## C5H12N2O3 (space group No. 13)
r2SCAN+rVV10 results
electron mass (at 9° from [10−1]): 1.1 m_e
electron mass (at 22° from [101]): 5.5 m_e
electron mass (along b): 6.9 m_e

## Ca1 Sn2 Te4 (space group No. 63)
r2SCAN+rVV10 results
colour CIELAB (L*): 74
colour CIELAB (a*): 2
colour CIELAB (b*): -3
colour CIELAB (C*): 4

## B2 Ba1 O5 Sr1 (space group No. 14)
r2SCAN + SOC results
r2SCAN gap with the coupling: 4.95 eV

## Al4 Mg1 Y1 (space group No. 71)
DFT (r2SCAN) results
elastic constant (C44): 50.8 GPa
elastic constant (C55): 58.3 GPa
elastic constant (C66): 63.3 GPa